BaSr2Ag3O6 [C2/m, no. 12]
functional: r2SCAN
average distance d_avg from Sr to the 8 nearest atoms: 2.712 Å
average distance d_avg from Ba to the 8 nearest atoms: 2.778 Å